{"compound": "wurtzite zinc oxide", "system": "Ru interstitial (Ru_i)", "method": "hybrid DFT (HSE06)", "remark": "a lower state may be missing; less sure for a partly filled d or f shell; a charge may not be stable; the host's gap may be too narrow; this method missed its lab check", "charge-state transition level (+/2+) referenced to the VBM [eV]": 2.46, "charge-state transition level (+/2+) under the CBM [eV]": 0.09, "charge-state transition level (0/+) referenced to the VBM [eV]": 2.48, "charge-state transition level (0/+) under the CBM [eV]": 0.06}